Simulation summary

Crystal  Case  Theory  Remark  ¹⁷O quadrupole coupling C_Q (eQV_zz/h) [MHz]
low-density amorphous InGaZnO₄ (5.24 g/cm³)  O atom (bonded to 2 Ga and 1 Zn; 2.81 Å from the defect) at an O vacancy holding one H (charge -1; as H on metal; the missing O was bonded to 2 Ga and 1 Zn; nearest metals Ga at 2.0 Å, Ga at 2.2 Å, In at 2.6 Å, Zn at 2.6 Å and Ga at 3.3 Å)  HSE06 on r2SCAN geometries  such values missed their lab check; a learned potential made the glass; it may ionize in a larger cell; metals trap two of the electrons, and in HSE06 such forms are almost never as stable as charge +1  5.74